{"formula": "ordered Si0.5Ge0.5", "sg": "#187", "case": "P substituting for Ge (PGe), doped with 4.17% phosphorus", "xc": "r²SCAN", "calculated largest E_g near the Fermi energy [eV]": 0.439, "calculated energy separation between the highest filled and lowest empty states [eV]": 0.000, "measured": "Si0.5Ge0.5 (alloy, amorphous): optical gap = 1.45 eV (film, hydrogenated a-Si,Ge:H, about 50 at.% Ge, glow discharge, Tauc plot)"}
{"formula": "lithium calcium orthosilicate", "sg": "#121", "case": "(100) facet, 5.0 Å thick film", "xc": "r²SCAN", "electron affinity χ [eV]": 2.82}
{"formula": "Y2TaNbO8", "sg": "#5", "xc": "HSE06", "calculated energy band gap [eV]": 5.26}
{"formula": "ordered W0.5Mo0.5Te2", "sg": "#8", "case": "two-dimensional crystal, 4 layers thick", "xc": "PBE+D3(BJ)", "cleaving energy [J m⁻²]": 0.61}